Calculated properties

* MgRuCo2C (P4/mmm), +3% biaxial strain in the (001) plane, other dimensions held: SevenNet-0 (machine-learned potential) energy relative to the unstrained cell 21.37 meV/atom, mean in-plane stress, positive in tension 8.836 GPa
* orthorhombic BeHgGe2N4 (C222): r²SCAN density of states within about 0.2 eV of the Fermi level 0.134 states/eV per atom
* orthorhombic NaAu2As (Cmcm): PET-MAD-S 1.6+D3(BJ) (machine-learned potential) (remark: without LO-TO splitting) top optical phonon 245 cm⁻¹
* trigonal Au2SnP2 (P-3m1): PET-MAD-S 1.6 (machine-learned potential) energy of formation 0.2 eV per atom